First-principles data

Formula  Symmetry  Method  Remark  Enthalpy of formation [eV atom⁻¹]  expt.
ZnCaSi  P4/nmm, #129  DFT (r2SCAN)  -  -0.46  -
Rb2CdGeS4  I-4  DFT-LDA  -  -0.94  -
CdPb3S3Se  R3m  PET-MAD-S 1.6 (machine-learned potential)  -  -0.69  -
BiTlSTe  R3m, #160  DFT-LDA  -  -0.35  -
ScNbO4  C2/m  SevenNet-l3i5 (machine-learned potential)  -  -3.01  -
InCuAg2  P4/mmm, #123  vdW-DF-cx  -  0.05  -
Cu2SnSb  R-3m  WC  doubtful: it includes the strain energy of another functional's geometry  0.14  -
Au2Te2Se  C2/m  DFT (r2SCAN)  -  0.01  -
Zr2AlC  R-3m  DFT (r2SCAN)  -  -0.75  -
AgPdLu2  P4/mmm, #123  MACE-MPA-0 (machine-learned potential)  -  -0.66  -
Ti3SeS5  R3, #146  optPBE-vdW  -  -1.43  -
Ga3Mg6SiGe2  C2, #5  DFT (r2SCAN)  -  -0.17  -
NbAuAl  P-6m2  hybrid DFT (HSE06)  -  -0.29  -
ZnMnSr2O2S2  Cm, #8  hybrid DFT (HSE06)  -  -2.03  -
CuCrTa2  Fm-3m, #225  DFT (r2SCAN)  -  0.16  -
SrCa5P3At3  Cm  DFT (r2SCAN)  -  -1.65  -
Al2In2SbAs3  Cm, #8  hybrid DFT (HSE06)  -  -0.41  -
ordered W0.625Mo0.375  Im-3m, #229  MACE-MPA-0 (machine-learned potential)  -  0.00  -
ordered Pd3Te1.5Se0.5  R3, #146  PET-OMat-S (machine-learned potential)  -  -0.37  -
InAlO3  Pm-3m  DFT-LDA  -  -2.15  -
AlInB2Sb2P2  Pmm2, #25  BLYP  doubtful: it includes the strain energy of another functional's geometry  0.15  -
ZnGeAs2  Pna2_1, #33  DFT (PBEsol)  -  -0.12  ZnGeAs2 (I-42d): formation enthalpy = -73.2 kJ/mol
NaRbO  F-43m, #216  DFT (PBEsol)  -  -0.98  -
Ir2InGa  P4/mmm  hybrid DFT (HSE06)  -  -0.41  -
Pd2NiTi  P4/mmm, #123  optB86b-vdW  -  -0.57  -
Al2InNAs2  I-4m2, #119  DFT (r2SCAN)  -  -0.49  -
Ni2LaPN  Cmcm, #63  SevenNet-l3i5 (machine-learned potential)  -  -0.88  -
Y2InN  P63/mmc  hybrid DFT (HSE06)  doubtful: it includes the strain energy of another functional's geometry  -1.15  -
AlRuMnW  F-43m, #216  hybrid DFT (HSE06)  -  -0.06  -
HfSiC2  P3m1  PET-OMAD-S+D3(BJ) (machine-learned potential)  -  -0.03  -
Lu3Zn2Ga  P4/mmm  optB88-vdW  doubtful: it includes the strain energy of another functional's geometry  -0.42  -
Al2PdIr2FeTi2  P-4m2, #115  DFT (PBEsol)  -  -0.83  -